Relaxed structures from a DFT study of Mo at the Σ3 (112)[1-10] symmetric tilt grain boundary in fcc Cu

They can include metastable forms and reference structures, such as a clean host or a free molecule. Learned potentials proposed many of the starting structures, and made any amorphous part.

A periodic cell (Cu231Mo, net moment 0.8 μB), relaxed in r2SCAN with the first 20 atoms held:
232
Lattice="5.0567 6.1932 0 -5.0567 6.1932 0 0 0 42.5377" pbc="T T T"
Cu 0 0.061 0.922
Cu -1.264 4.151 0.874
Cu 1.264 4.15 0.874
Cu -2.528 6.254 0.922
Cu 0 6.254 0.922
Cu 2.528 6.254 0.922
Cu -1.264 10.344 0.874
Cu 1.264 10.344 0.874
Cu -2.529 3.63 40.982
Cu 0 3.63 40.982
Cu 2.529 3.63 40.982
Cu 0 9.823 40.982
Cu -3.793 5.758 41.424
Cu -1.264 5.758 41.424
Cu 1.264 5.758 41.424
Cu 3.793 5.758 41.424
Cu -1.264 1.926 42.401
Cu 1.264 1.926 42.401
Cu -1.264 8.119 42.401
Cu 1.264 8.119 42.401
Cu 0.002 2.33 2.025
Cu -2.527 8.523 2.023
Cu 0.001 8.523 2.025
Cu 2.53 8.523 2.024
Cu -3.791 6.583 2.959
Cu -1.263 6.583 2.959
Cu 1.266 6.583 2.958
Cu 3.794 6.583 2.958
Cu -2.525 4.498 3.231
Cu 0.003 4.498 3.235
Cu 2.531 4.498 3.232
Cu 0.003 10.691 3.235
Cu -1.262 2.539 4.209
Cu 1.268 2.539 4.208
Cu -1.262 8.732 4.209
Cu 1.267 8.733 4.209
Cu 0.001 0.492 5.03
Cu -2.527 6.686 5.032
Cu 0.002 6.686 5.031
Cu 2.53 6.686 5.03
Cu -1.265 4.622 5.551
Cu 1.265 4.621 5.551
Cu -1.263 10.815 5.551
Cu 1.266 10.815 5.551
Cu 0.001 2.589 6.394
Cu -2.528 8.782 6.397
Cu 0 8.782 6.394
Cu 2.529 8.782 6.396
Cu -3.794 6.713 7.156
Cu -1.264 6.712 7.156
Cu 1.264 6.712 7.157
Cu 3.791 6.713 7.157
Cu -2.531 4.652 7.8
Cu -0.003 4.653 7.796
Cu 2.526 4.653 7.798
Cu -0.001 10.846 7.797
Cu -1.265 2.6 8.579
Cu 1.261 2.6 8.582
Cu -1.266 8.793 8.582
Cu 1.26 8.793 8.579
Cu -0.004 0.534 9.319
Cu -2.532 6.726 9.315
Cu -0.003 6.727 9.319
Cu 2.525 6.727 9.32
Cu -3.798 4.667 10.012
Cu -1.268 4.667 10.012
Cu 1.259 4.668 10.008
Cu 3.788 4.667 10.009
Cu -0.005 2.61 10.77
Cu -2.533 8.801 10.766
Cu -0.005 8.803 10.77
Cu 2.524 8.802 10.762
Cu -3.798 6.74 11.495
Cu -1.27 6.74 11.495
Cu 1.259 6.74 11.499
Cu 3.787 6.739 11.498
Cu -2.535 4.678 12.203
Cu -0.004 4.678 12.209
Cu 2.522 4.676 12.202
Cu -0.009 10.871 12.208
Cu -1.276 2.617 12.956
Cu 1.257 2.618 12.96
Cu -1.271 8.812 12.959
Cu 1.262 8.811 12.956
Cu -0.009 0.558 13.68
Cu -2.536 6.75 13.676
Cu 2.52 6.745 13.683
Cu -0.007 6.751 13.68
Cu -3.8 4.687 14.388
Cu -1.274 4.687 14.388
Cu 1.258 4.686 14.399
Cu 3.782 4.686 14.399
Cu -0.015 2.63 15.156
Cu -2.538 8.819 15.155
Cu -0.003 8.823 15.156
Cu 2.519 8.812 15.16
Cu -3.802 6.764 15.857
Cu -1.276 6.763 15.856
Cu 1.25 6.764 15.868
Cu 3.786 6.765 15.868
Cu -2.539 4.683 16.558
Cu -0.019 4.7 16.569
Cu 2.518 4.702 16.578
Cu -0.003 10.894 16.569
Cu -1.278 2.63 17.389
Cu 1.253 2.643 17.367
Cu -1.274 8.835 17.366
Cu 1.256 8.823 17.387
Cu -0.004 0.597 18.034
Cu -2.54 6.75 18.026
Cu -0.018 6.79 18.034
Cu 2.517 6.776 18.038
Cu -3.794 4.675 18.733
Cu -1.285 4.676 18.733
Cu 1.232 4.708 18.735
Cu 3.802 4.708 18.734
Cu -0.043 2.668 19.714
Mo -2.538 8.815 19.719
Cu 0.024 8.862 19.711
Cu 2.519 8.852 19.704
Cu -3.839 6.663 20.171
Cu -1.237 6.664 20.171
Cu 1.26 6.735 20.172
Cu 3.775 6.734 20.171
Cu -1.283 4.358 21.149
Cu 1.23 4.407 21.141
Cu -1.251 10.599 21.142
Cu 1.26 10.549 21.15
Cu -1.285 2.136 22.149
Cu 1.243 2.154 22.111
Cu -1.27 8.346 22.114
Cu -0.007 0.051 22.236
Cu -2.54 6.242 22.217
Cu -0.016 6.242 22.235
Cu 2.516 6.235 22.221
Cu 1.257 8.329 22.151
Cu -2.542 3.959 23.31
Cu -0.02 3.955 23.305
Cu 2.515 3.953 23.288
Cu -0.007 10.149 23.307
Cu -3.805 5.887 24.259
Cu -1.279 5.887 24.259
Cu 1.25 5.884 24.253
Cu 3.78 5.885 24.253
Cu -0.013 1.785 24.501
Cu -2.543 7.973 24.492
Cu -0.016 7.978 24.503
Cu 2.513 7.975 24.513
Cu -1.277 3.733 25.496
Cu 1.253 3.733 25.484
Cu -1.283 9.927 25.484
Cu 1.249 9.926 25.497
Cu -2.542 5.775 26.326
Cu -0.012 5.777 26.325
Cu 2.515 5.785 26.319
Cu -0.015 11.97 26.325
Cu -1.275 1.651 26.833
Cu 1.252 1.651 26.828
Cu -1.278 7.845 26.829
Cu 1.25 7.844 26.834
Cu -2.541 3.68 27.683
Cu -0.01 3.682 27.677
Cu 2.516 3.685 27.675
Cu -0.015 9.875 27.677
Cu -3.804 5.755 28.446
Cu -1.276 5.755 28.446
Cu 1.255 5.754 28.443
Cu 3.779 5.754 28.443
Cu -0.009 1.623 29.081
Cu -2.538 7.819 29.08
Cu -0.01 7.816 29.082
Cu 2.519 7.815 29.084
Cu -1.273 3.677 29.865
Cu 1.254 3.677 29.865
Cu -1.274 9.871 29.865
Cu 1.253 9.87 29.865
Cu -2.537 5.747 30.607
Cu -0.008 5.746 30.603
Cu 2.519 5.745 30.607
Cu -0.01 11.94 30.604
Cu -1.272 1.615 31.296
Cu 1.256 1.615 31.295
Cu -1.271 7.808 31.295
Cu 1.257 7.808 31.296
Cu -2.536 3.675 32.052
Cu -0.007 3.676 32.054
Cu 2.521 3.674 32.053
Cu -0.008 9.87 32.054
Cu -3.8 5.74 32.782
Cu -1.269 5.74 32.782
Cu 1.258 5.74 32.783
Cu 3.786 5.74 32.783
Cu -0.005 1.611 33.49
Cu -2.534 7.803 33.49
Cu -0.005 7.805 33.49
Cu 2.523 7.805 33.491
Cu -1.269 3.673 34.247
Cu 1.26 3.673 34.247
Cu -1.27 9.866 34.247
Cu 1.259 9.866 34.247
Cu -2.532 5.735 34.962
Cu -0.004 5.737 34.965
Cu 2.524 5.736 34.965
Cu -0.004 11.929 34.965
Cu -1.267 1.609 35.677
Cu 1.261 1.609 35.676
Cu -1.268 7.803 35.676
Cu 1.261 7.803 35.677
Cu -2.531 3.671 36.452
Cu -0.003 3.671 36.452
Cu 2.526 3.672 36.453
Cu -0.003 9.864 36.452
Cu -3.794 5.729 37.142
Cu -1.267 5.73 37.142
Cu 1.263 5.73 37.144
Cu 3.79 5.729 37.144
Cu -0.001 1.608 37.851
Cu -2.529 7.801 37.852
Cu -0.001 7.801 37.851
Cu 2.527 7.801 37.852
Cu -1.265 3.668 38.678
Cu 1.263 3.668 38.679
Cu -1.265 9.861 38.679
Cu 1.264 9.861 38.678
Cu -2.528 5.72 39.306
Cu -0.001 5.72 39.305
Cu 2.528 5.72 39.307
Cu 0 11.913 39.305
Cu -1.263 1.606 40.012
Cu 1.265 1.606 40.012
Cu -1.263 7.799 40.012
Cu 1.265 7.799 40.012

A periodic cell (Cu231Mo, net moment 1.2 μB), relaxed in r2SCAN with the first 20 atoms held:
232
Lattice="5.0567 6.1932 0 -5.0567 6.1932 0 0 0 42.5377" pbc="T T T"
Cu 0 0.061 0.922
Cu -1.264 4.151 0.874
Cu 1.264 4.15 0.874
Cu -2.528 6.254 0.922
Cu 0 6.254 0.922
Cu 2.528 6.254 0.922
Cu -1.264 10.344 0.874
Cu 1.264 10.344 0.874
Cu -2.529 3.63 40.982
Cu 0 3.63 40.982
Cu 2.529 3.63 40.982
Cu 0 9.823 40.982
Cu -3.793 5.758 41.424
Cu -1.264 5.758 41.424
Cu 1.264 5.758 41.424
Cu 3.793 5.758 41.424
Cu -1.264 1.926 42.401
Cu 1.264 1.926 42.401
Cu -1.264 8.119 42.401
Cu 1.264 8.119 42.401
Cu 0.001 2.32 2.024
Cu -2.527 8.514 2.024
Cu 0.001 8.514 2.024
Cu 2.53 8.514 2.024
Cu -3.791 6.559 2.952
Cu -1.262 6.559 2.952
Cu 1.265 6.559 2.952
Cu 3.794 6.559 2.951
Cu -2.526 4.473 3.248
Cu 0.003 4.473 3.249
Cu 2.531 4.473 3.249
Cu 0.003 10.667 3.249
Cu -1.262 2.498 4.21
Cu 1.267 2.498 4.21
Cu -1.262 8.691 4.21
Cu 1.266 8.691 4.21
Cu 0.001 0.435 5.024
Cu -2.527 6.628 5.025
Cu 0.001 6.628 5.025
Cu 2.53 6.628 5.024
Cu -1.264 4.564 5.563
Cu 1.264 4.563 5.565
Cu -1.264 10.756 5.563
Cu 1.265 10.756 5.564
Cu 0 2.52 6.395
Cu -2.528 8.713 6.395
Cu 0 8.713 6.396
Cu 2.529 8.713 6.395
Cu -3.794 6.636 7.152
Cu -1.265 6.638 7.154
Cu 1.264 6.636 7.152
Cu 3.792 6.637 7.153
Cu -2.53 4.573 7.804
Cu -0.004 4.573 7.804
Cu 2.526 4.573 7.803
Cu -0.003 10.766 7.803
Cu -1.267 2.514 8.58
Cu 1.262 2.513 8.579
Cu -1.267 8.708 8.58
Cu 1.262 8.706 8.579
Cu -0.003 0.442 9.316
Cu -2.533 6.636 9.315
Cu -0.003 6.635 9.315
Cu 2.525 6.635 9.316
Cu -1.269 4.571 10.015
Cu 1.259 4.571 10.01
Cu -1.269 10.765 10.012
Cu 1.26 10.764 10.01
Cu -0.004 2.507 10.765
Cu -2.533 8.7 10.766
Cu -0.005 8.7 10.766
Cu 2.523 8.7 10.765
Cu -3.798 6.632 11.493
Cu -1.27 6.631 11.491
Cu 1.258 6.632 11.493
Cu 3.787 6.633 11.493
Cu -2.537 4.565 12.206
Cu -0.005 4.564 12.206
Cu 2.521 4.566 12.203
Cu -0.006 10.759 12.204
Cu -1.271 2.501 12.956
Cu 1.256 2.499 12.956
Cu -1.271 8.692 12.956
Cu 1.257 8.693 12.956
Cu -0.009 0.434 13.674
Cu -2.536 6.626 13.672
Cu -0.008 6.627 13.672
Cu 2.521 6.628 13.674
Cu -1.273 4.56 14.39
Cu 1.256 4.558 14.393
Cu -1.273 10.749 14.389
Cu 1.254 10.751 14.392
Cu -0.01 2.493 15.158
Cu -2.539 8.686 15.154
Cu -0.008 8.686 15.155
Cu 2.52 8.686 15.158
Cu -3.804 6.625 15.848
Cu -1.275 6.626 15.847
Cu 1.255 6.626 15.849
Cu 3.783 6.615 15.852
Cu -2.541 4.551 16.569
Cu -0.01 4.551 16.568
Cu 2.513 4.55 16.571
Cu -0.007 10.743 16.572
Cu -1.276 2.472 17.361
Cu 1.258 2.491 17.381
Cu -1.276 8.681 17.362
Cu 1.247 8.684 17.382
Cu -0.006 0.432 18.017
Cu -2.54 6.617 18.007
Cu -0.013 6.617 18.007
Cu 2.51 6.625 18.017
Cu -1.277 4.513 18.72
Cu -1.277 10.747 18.713
Cu 1.254 4.549 18.761
Cu 1.249 10.743 18.763
Cu -0.006 2.514 19.636
Cu 2.509 8.706 19.636
Cu -2.516 8.684 19.657
Cu -0.038 8.683 19.659
Cu -1.278 6.516 20.106
Cu -3.803 6.616 20.143
Cu 1.248 6.615 20.142
Cu 3.78 6.626 20.126
Cu -1.277 4.086 21.125
Cu -1.276 10.411 21.076
Cu 1.276 4.047 21.155
Cu 1.227 10.239 21.156
Cu -2.567 5.951 22.091
Cu 0.011 5.952 22.091
Cu 2.519 6.02 22.107
Cu -0.018 12.214 22.107
Mo -1.28 8.148 22.188
Cu -1.279 1.927 22.313
Cu 1.218 1.897 22.395
Cu 1.282 8.089 22.395
Cu -2.532 3.857 23.348
Cu -0.023 3.858 23.347
Cu 2.502 3.903 23.344
Cu 0 10.096 23.344
Cu -3.798 5.938 24.176
Cu -1.278 5.933 24.157
Cu 1.241 5.938 24.177
Cu 3.778 5.931 24.174
Cu -0.024 1.795 24.698
Cu -2.538 8.006 24.667
Cu -0.018 8.005 24.668
Cu 2.523 7.988 24.698
Cu -1.278 3.83 25.536
Cu 1.245 3.83 25.528
Cu -1.278 10.028 25.525
Cu 1.256 10.024 25.528
Cu -2.538 5.896 26.29
Cu -0.016 5.896 26.29
Cu 2.51 5.892 26.288
Cu -0.008 12.086 26.288
Cu -1.276 1.753 26.937
Cu 1.253 1.759 26.926
Cu -1.276 7.95 26.919
Cu 1.252 7.952 26.927
Cu -2.541 3.805 27.711
Cu -0.01 3.805 27.71
Cu 2.52 3.802 27.706
Cu -0.014 9.995 27.705
Cu -3.804 5.867 28.446
Cu -1.275 5.866 28.448
Cu 1.254 5.867 28.447
Cu 3.782 5.865 28.443
Cu -0.01 1.73 29.14
Cu -2.537 7.923 29.134
Cu -0.011 7.923 29.135
Cu 2.52 7.923 29.14
Cu -1.273 3.783 29.889
Cu 1.257 3.784 29.887
Cu -1.273 9.976 29.893
Cu 1.253 9.977 29.888
Cu -2.536 5.841 30.62
Cu -0.009 5.841 30.62
Cu 2.521 5.842 30.618
Cu -0.009 12.035 30.618
Cu -1.272 1.704 31.332
Cu 1.258 1.706 31.327
Cu -1.272 7.898 31.329
Cu 1.256 7.899 31.328
Cu -2.535 3.76 32.072
Cu -0.007 3.76 32.072
Cu 2.52 3.76 32.075
Cu -0.006 9.954 32.075
Cu -3.799 5.817 32.797
Cu -1.27 5.816 32.802
Cu 1.258 5.817 32.797
Cu 3.786 5.816 32.798
Cu -0.004 1.682 33.512
Cu -2.534 7.875 33.512
Cu -0.005 7.875 33.513
Cu 2.522 7.875 33.513
Cu -1.269 3.737 34.263
Cu 1.258 3.738 34.264
Cu -1.269 9.931 34.264
Cu 1.261 9.932 34.264
Cu -2.534 5.794 34.978
Cu -0.002 5.794 34.978
Cu 2.525 5.794 34.977
Cu -0.004 11.987 34.977
Cu -1.267 1.661 35.69
Cu 1.261 1.661 35.691
Cu -1.267 7.854 35.69
Cu 1.261 7.855 35.691
Cu -2.53 3.716 36.466
Cu -0.003 3.716 36.466
Cu 2.525 3.715 36.465
Cu -0.003 9.909 36.465
Cu -1.266 5.768 37.149
Cu -3.795 5.768 37.152
Cu 1.263 5.768 37.152
Cu 3.791 5.768 37.152
Cu -0.001 1.64 37.858
Cu -2.529 7.833 37.859
Cu -0.001 7.833 37.859
Cu 2.527 7.833 37.858
Cu -1.265 3.69 38.689
Cu 1.264 3.691 38.687
Cu -1.265 9.884 38.688
Cu 1.264 9.883 38.687
Cu -2.528 5.738 39.307
Cu 0 5.739 39.307
Cu 2.529 5.738 39.309
Cu 0 11.931 39.309
Cu -1.263 1.616 40.014
Cu 1.265 1.616 40.014
Cu -1.263 7.809 40.015
Cu 1.265 7.809 40.014

A periodic cell (Cu231Mo), relaxed in r2SCAN with the first 20 atoms held:
232
Lattice="5.0567 6.1932 0 -5.0567 6.1932 0 0 0 42.5377" pbc="T T T"
Cu 0 0.061 0.922
Cu -1.264 4.151 0.874
Cu 1.264 4.15 0.874
Cu -2.528 6.254 0.922
Cu 0 6.254 0.922
Cu 2.528 6.254 0.922
Cu -1.264 10.344 0.874
Cu 1.264 10.344 0.874
Cu -2.529 3.63 40.982
Cu 0 3.63 40.982
Cu 2.529 3.63 40.982
Cu 0 9.823 40.982
Cu -3.793 5.758 41.424
Cu -1.264 5.758 41.424
Cu 1.264 5.758 41.424
Cu 3.793 5.758 41.424
Cu -1.264 1.926 42.401
Cu 1.264 1.926 42.401
Cu -1.264 8.119 42.401
Cu 1.264 8.119 42.401
Cu 0.001 2.331 2.023
Cu -2.527 8.525 2.022
Cu 0.002 8.525 2.022
Cu 2.53 8.525 2.021
Cu -3.79 6.588 2.958
Cu -1.263 6.588 2.958
Cu 1.266 6.588 2.958
Cu 3.793 6.588 2.958
Cu -2.526 4.503 3.23
Cu 0.003 4.504 3.227
Cu 2.531 4.503 3.228
Cu 0.002 10.697 3.226
Cu -1.263 2.548 4.204
Cu 1.266 2.548 4.205
Cu -1.262 8.742 4.205
Cu 1.267 8.741 4.204
Cu 0.002 0.505 5.027
Cu -2.527 6.698 5.03
Cu 0 6.698 5.027
Cu 2.53 6.698 5.029
Cu -1.263 4.634 5.544
Cu 1.265 4.634 5.546
Cu -1.264 10.828 5.545
Cu 1.263 10.827 5.544
Cu 0 2.604 6.39
Cu -2.528 8.797 6.391
Cu 0.001 8.798 6.389
Cu 2.529 8.796 6.391
Cu 1.261 6.728 7.15
Cu 3.794 6.728 7.15
Cu -3.794 6.729 7.153
Cu -1.265 6.729 7.153
Cu -2.531 4.669 7.786
Cu -0.003 4.67 7.792
Cu 2.526 4.67 7.793
Cu -0.003 10.863 7.792
Cu -1.267 2.619 8.575
Cu 1.261 2.619 8.574
Cu -1.267 8.812 8.575
Cu 1.262 8.812 8.575
Cu -0.004 0.554 9.314
Cu -2.532 6.745 9.312
Cu -0.004 6.747 9.314
Cu 2.525 6.746 9.302
Cu -3.798 4.688 10.001
Cu -1.27 4.688 10
Cu 1.259 4.688 10.005
Cu 3.787 4.687 10.005
Cu -0.004 2.631 10.763
Cu -2.534 8.822 10.761
Cu -0.006 8.825 10.762
Cu 2.523 8.825 10.759
Cu -3.799 6.764 11.489
Cu -1.27 6.764 11.489
Cu 1.265 6.762 11.481
Cu 3.78 6.762 11.481
Cu -2.536 4.703 12.193
Cu -0.005 4.702 12.197
Cu 2.521 4.696 12.201
Cu -0.009 10.895 12.197
Cu -1.272 2.644 12.948
Cu 1.258 8.837 12.948
Cu 1.258 2.644 12.961
Cu -1.273 8.837 12.962
Cu -0.022 0.585 13.655
Cu -2.537 6.776 13.665
Cu 0.004 6.778 13.655
Cu 2.52 6.766 13.668
Cu -3.804 4.711 14.376
Cu -1.272 4.711 14.376
Cu 1.252 4.715 14.394
Cu 3.785 4.715 14.394
Cu 2.519 8.83 15.139
Cu -0.019 2.661 15.158
Cu -2.538 8.854 15.168
Cu 0 8.854 15.157
Cu -3.823 6.795 15.817
Cu -1.255 6.795 15.817
Cu 1.261 6.788 15.857
Cu 3.775 6.788 15.858
Cu -2.539 4.685 16.546
Cu -0.022 4.737 16.57
Cu 2.517 4.721 16.577
Cu 0 10.931 16.57
Cu -1.286 2.645 17.386
Cu 1.221 2.687 17.377
Cu 1.266 8.838 17.385
Cu -1.242 8.881 17.377
Cu -0.044 0.599 18.045
Mo -2.538 6.789 18.037
Cu 0.025 6.793 18.044
Cu 2.519 6.785 18.042
Cu -1.253 4.667 18.754
Cu 1.262 4.698 18.754
Cu 3.772 4.699 18.755
Cu 1.231 10.861 18.754
Cu -0.002 2.651 19.718
Cu -0.017 8.844 19.717
Cu -2.537 8.862 19.728
Cu 2.519 8.857 19.71
Cu -3.826 6.709 20.212
Cu -1.248 6.709 20.212
Cu 1.267 6.721 20.181
Cu 3.772 6.722 20.182
Cu -1.269 4.363 21.144
Cu 1.25 10.557 21.144
Cu 1.256 4.372 21.152
Cu -1.274 10.566 21.153
Cu -1.274 2.138 22.119
Cu 1.255 2.135 22.143
Cu -1.277 8.329 22.144
Cu 1.251 8.332 22.117
Cu -2.538 6.218 22.232
Cu 2.518 6.226 22.237
Cu -0.024 0.037 22.254
Cu 0.005 6.229 22.253
Cu -2.54 3.937 23.304
Cu -0.013 3.941 23.305
Cu 2.517 3.939 23.312
Cu -0.009 10.134 23.306
Cu -3.804 5.866 24.263
Cu -1.276 5.865 24.262
Cu 1.26 5.865 24.277
Cu 3.773 5.865 24.277
Cu -0.015 1.764 24.502
Cu -2.542 7.954 24.504
Cu -0.011 7.957 24.503
Cu 2.515 7.96 24.492
Cu -1.278 3.711 25.494
Cu 1.25 3.71 25.496
Cu -1.276 9.903 25.497
Cu 1.252 9.905 25.495
Cu -2.541 5.755 26.328
Cu -0.014 5.756 26.329
Cu 2.516 5.753 26.345
Cu -0.011 11.95 26.329
Cu -1.277 1.63 26.83
Cu 1.252 1.629 26.832
Cu -1.276 7.822 26.832
Cu 1.254 7.823 26.829
Cu -2.54 3.66 27.682
Cu -0.013 3.662 27.684
Cu 2.517 3.66 27.682
Cu -0.01 9.855 27.683
Cu -3.802 5.735 28.449
Cu -1.276 5.735 28.449
Cu 1.25 5.735 28.453
Cu 3.786 5.735 28.453
Cu -0.009 1.604 29.083
Cu -2.537 7.798 29.086
Cu -0.008 7.798 29.083
Cu 2.52 7.797 29.085
Cu -1.274 3.659 29.87
Cu 1.256 3.66 29.869
Cu -1.273 9.853 29.869
Cu 1.256 9.853 29.87
Cu -2.536 5.731 30.609
Cu -0.01 5.73 30.611
Cu 2.521 5.73 30.607
Cu -0.006 11.923 30.611
Cu -1.271 1.6 31.298
Cu 1.257 1.6 31.298
Cu -1.27 7.793 31.298
Cu 1.258 7.793 31.298
Cu -2.535 3.661 32.058
Cu -0.006 3.662 32.056
Cu 2.522 3.662 32.056
Cu -0.007 9.855 32.056
Cu -3.797 5.727 32.788
Cu -1.271 5.727 32.787
Cu 1.259 5.727 32.785
Cu 3.787 5.727 32.785
Cu -0.004 1.6 33.493
Cu -2.533 7.792 33.492
Cu -0.005 7.793 33.493
Cu 2.524 7.793 33.493
Cu -1.268 3.662 34.249
Cu 1.26 3.662 34.249
Cu -1.269 9.855 34.249
Cu 1.26 9.855 34.25
Cu -2.532 5.726 34.969
Cu -0.003 5.727 34.967
Cu 2.525 5.726 34.966
Cu -0.004 11.92 34.967
Cu -1.267 1.6 35.679
Cu 1.262 1.601 35.678
Cu -1.267 7.793 35.678
Cu 1.262 7.793 35.679
Cu -2.531 3.664 36.453
Cu -0.002 3.664 36.454
Cu 2.526 3.664 36.454
Cu -0.002 9.857 36.454
Cu -3.794 5.723 37.145
Cu -1.265 5.723 37.145
Cu 1.263 5.723 37.145
Cu 3.791 5.723 37.144
Cu 0 1.602 37.853
Cu -2.529 7.796 37.853
Cu -0.001 7.795 37.853
Cu 2.528 7.796 37.853
Cu -1.265 3.664 38.679
Cu 1.264 3.664 38.679
Cu -1.265 9.857 38.679
Cu 1.264 9.857 38.679
Cu -2.528 5.717 39.307
Cu 0 5.716 39.307
Cu 2.529 5.717 39.307
Cu 0 11.909 39.307
Cu -1.263 1.604 40.013
Cu 1.266 1.604 40.013
Cu -1.263 7.797 40.013
Cu 1.266 7.797 40.013
